low-density amorphous InGaZnO4 (5.24 g/cm³), O atom (bonded to 3 In and 1 Zn; 3.80 Å from the defect) at an O vacancy holding one H (charge +1; as H on metal; the missing O was bonded to 2 In and 1 Zn; nearest metals In at 2.0 Å, In at 2.1 Å, Zn at 2.2 Å, Zn at 3.1 Å and Ga at 3.2 Å) | DFT-r2SCAN (remark: not checked against measurements; a learned potential made the glass; without the cell's charged background, about 0.2 eV higher per unit of positive charge; with the core hole its sign may differ) | O 1s binding energy shift in the initial-state approximation, relative to the O mean in the pristine film: -0.18 eV | initial-state oxygen 1s core-electron binding energy minus that of the same atom without the defect: 0.10 eV